Computed values

Neutral antisite Ge on the Si sublattice (Ge_Si) (next to 2 Ge and 2 Si) in Ge1 Si2 Sn1 (space group I2_12_12_1) (32 atoms per supercell, pure elements as reference) was studied in GGA-PBEsol, where its formation enthalpy equals 0.0 eV.

Al1 In1 O3 (space group Pnma) was studied in HSE, where its theoretical direct gap Eg,dir equals 4.210 eV.

Within vdW-DF-cx, an Au1 Ge2 La1 Pd1(100) slab (space group P4/nmm) (t_film = 4.4 Å) is found to have a vacuum work function of 4.0 eV.

Within HSE, a Bi2 Mg1 Sr2(100) slab (space group Cmc2_1) (t_film = 9.7 Å) is found to have an electron affinity of 3.2 eV.